DFT results

When Ti4WMo3C4 (#160) is calculated with PET-MAD-S 1.6 (machine-learned potential) (remark: doubtful: the cell is unstable against strain in DFT), the elastic stiffness constant C44 is 73.70 GPa, the Poisson's ratio (Hill) is 0.318, the longitudinal sound velocity vl (polycrystalline) is 6.553 km/s, the isotropic aggregate VS is 3.388 km/s and the θD from elastic constants is 486.4 K.
When VHfCN (#129) is calculated with DFT (PBEsol), the mass per unit volume is 10.22 g cm⁻³, the mean nearest-neighbor separation is 2.060 Å, the unit-cell parameter a is 3.062 Å, the unit cell dimension c is 8.853 Å and the mean distance between the hafnium site and the 6 closest atoms is 2.200 Å.
When Rb2PdS2 (#71) is calculated with MACE-MPA-0 (machine-learned potential), the V/N is 27.1 Å3/atom.
When TiNbPt6 (P4/mmm) (on the lattice of TiNbRu6) is calculated with DFT (PBEsol), the phonon contribution to the basal-plane electrical resistivity at 300 K is 31.70 μΩ·cm, the phonon resistivity ρph parallel to c at T = 300 K is 41.46 μΩ·cm, the electron-phonon coupling parameter is 0.335 and the conduction-electron mean free path at 300 K is 4.511 nm.
We ran DFT (PBEsol) on Cu4TiTe4 (#121) (-0.75% uniaxial strain along [110]) and found that its calculated VBM–CBM gap is 0.87 eV.
When CsGeSeS2 (#1) is calculated with r2SCAN+D3(BJ)-ATM, the average ε∞ is 4.054 and the directionally averaged long-wavelength refractive index is 2.014.
We ran MS0 on ZnTiF6 (Fm-3m) (remark: doubtful) and found that its orientationally averaged effective hole mass (harmonic average) is 1.241 m_e.
When ZnSiSe3 (#148) is calculated with r2SCAN+D3(BJ)-ATM, the orientationally averaged effective hole mass (harmonic average) is 0.369 m_e.
We ran PET-MAD-S 1.6 (machine-learned potential) on LaSiAl3 (I4mm) (remark: without LO-TO splitting) and found that its top zone-centre optical mode is 367 cm⁻¹.
We ran DFT (PBEsol) on Rb2AsOF5 (#107) and found that its incompressibility is 18 GPa.
When hexagonal ZrO (#189) (-0.8% uniaxial strain along [1-100]) is calculated with DFT (r2SCAN), the softest optical mode frequency at q = 0 (negative if unstable) is 190.3 cm⁻¹.
When La3YAl4S12 (#6) is calculated with hybrid DFT (HSE06), the calculated VBM–CBM gap is 3.07 eV.